First-principles data

ωB97X-D3(BJ) gives gaseous YH2(NH2) (name: amidodihydridoyttrium) an Y partial atomic charge (Hirshfeld) of 0.82 e, a Hirshfeld partial charge of each terminal H ligand at the Y center of -0.28 e and an amido ligand charge (Hirshfeld) of -0.26 e. ωB97X-D3(BJ) predicts that gaseous Y(iPr-fmd)2 (name: bis(N,N'-diisopropylformamidinato)yttrium) has an Y partial atomic charge (Hirshfeld) of 0.39 e, a Hirshfeld charge on each N,N'-diisopropylformamidinato ligand of -0.19 e, a Hirshfeld spin population on the Y atom of 0.89 and a Hirshfeld spin population on each N,N'-diisopropylformamidinato ligand of 0.05. ωB97X-D3(BJ) predicts that gaseous Y(OMe)3⁺ (doublet, cation of: trimethoxoyttrium) has an Y partial atomic charge (Hirshfeld) of 1.12 e, a minimum Hirshfeld charge of any OMe ligand of -0.21 e, a most positive Hirshfeld (stockholder) charge on a coordinated methoxy group of 0.31 e, a Hirshfeld spin population on the Y atom of 0.01, a minimum spin population on one MeO ligand (Hirshfeld) of 0.01 and a highest Hirshfeld spin density on a single methoxy group of 0.97. ωB97X-D3(BJ) predicts that gaseous YMe3⁻ (doublet, anion of: trimethylyttrium) has an Y partial atomic charge (Hirshfeld) of 0.22 e, a Hirshfeld charge on each CH3 ligand of -0.41 e, a Hirshfeld spin population on the Y atom of 0.90 and a spin population (Hirshfeld) of each Me ligand of 0.03.